DFT results

When a stack of SiO2 on the polar faces of GaN (interface 2, GaN with N polarity, (000-1) plane, adjoining SiO2) is calculated with TASK (remark: one small model of the interface; the same calculation in HSE06 missed its lab check), the ΔEv (GaN VBM − a-SiO2 VBM) is 0.89 eV and the CBO, CBM of a-SiO2 minus CBM of GaN is 4.50 eV. When CCO* → C2* + O* on Rh(211) is calculated with rev-vdW-DF2 (remark: not checked against measurements), the ΔrE for separately adsorbed species is 0.06 eV.